Simulation summary

* YGe (#141), (1 0 3) surface, Y-terminated, with Y and 2 Ge beneath: r²SCAN work function 3.10 eV
* Al3Cu2Ca2 (#12), (0 0 1) surface, terminated by a half-occupied layer of Al, with Cu beneath: r²SCAN work function 3.75 eV
* SnPdPt2 (#123), (1 0 0) surface, PtPd-terminated, with PtSn beneath: r²SCAN work function 5.21 eV
* RuNiLaSi2 (#119), (0 0 1) surface, Si-terminated, with NiRu beneath: r²SCAN work function 4.71 eV